Simulation summary

AgB₄O₆F [C2, #5]
functional: r²SCAN+rVV10
convex hull distance ΔE_hull: 15 meV/atom
E_coh: 6.22 eV atom⁻¹
density: 3.32 g/cm³

VInF₄ [C2/c, #15]
functional: r²SCAN+U
convex hull distance ΔE_hull: 0.0 meV/atom
density: 4.53 g/cm³